Computed values

AlInZn4O7 (space group P63/mmc); DFT (r2SCAN); energy of formation: -1.99 eV/atom
In2Co (space group C2/c); DFT (PBEsol); energy of formation: -0.03 eV/atom
Ag7Li (space group Fm-3m); PET-OMAD-S (machine-learned potential); energy of formation: -0.06 eV/atom
MnNaCs2F6 (space group Fm-3m); DFT (PBE) (remark: doubtful: it includes the strain energy of another functional's geometry); energy of formation: -2.88 eV/atom
AlGa2As2Sb (space group Cm); DFT (PBE); energy of formation: -0.29 eV/atom
ordered In0.5Ga0.5Sb (space group P3m1); rSCAN (remark: doubtful: it includes the strain energy of another functional's geometry); energy of formation: -0.21 eV/atom
Sn4Ag3Au2Co3 (space group P2/m); DFT (PBE); energy of formation: 0.12 eV/atom
calcite-type VBO3 (space group R-3c), spins ferromagnetic; DFT (PBE); energy of formation: -2.29 eV/atom